We ran DFT-r2SCAN on a complex of a zirconium dopant on a hafnium site and a fluorine dopant on an oxygen site in monoclinic HfO₂ (O site (3 × Hf, 2.04–2.14 Å), q = +1) (remark: such values missed their lab check, which had only other elements; the frozen core may make Hf's shifts 10 to 20% too large) and found that its initial-state shift in Hf 4f core-electron binding energy (ΔCEBE) from its perfect-crystal value, for a single atom 2.7 Å from the defect center is 0.41 eV and its initial-state shift in Hf 4f core-electron binding energy (ΔCEBE) from its perfect-crystal value, for a single atom 2.8 Å from the defect center is 0.51 eV.
We ran DFT-r2SCAN on a complex of the silicon vacancy and a fluorine dopant on an oxygen site in Hf1 O4 Si1 [I4₁/amd] (q = -3) (remark: such values missed their lab check, which had only other elements; the frozen core may make Hf's shifts 10 to 20% too large) and found that its initial-state shift in Hf 4f core-electron binding energy (ΔCEBE) from its perfect-crystal value, for a single atom 2.4 Å from the defect center is -1.25 eV, its initial-state shift in Hf 4f core-electron binding energy (ΔCEBE) from its perfect-crystal value, for a single atom 2.8 Å from the defect center is -0.74 eV, its initial-state shift in Hf 4f core-electron binding energy (ΔCEBE) from its perfect-crystal value, for a single atom 3.2 Å from the defect center is -1.86 eV, its mean Hf 4f BE shift vs. defect-free bulk in the initial-state approximation (2 atoms 3.9 Å from the defect centre, lower-valued of 2 groups at this distance) is -1.62 eV and its initial-state ΔE_B(Hf 4f) w.r.t. perfect crystal (one atom at r = 3.9 Å from defect center, higher-valued of 2 site types at this r) is -1.43 eV.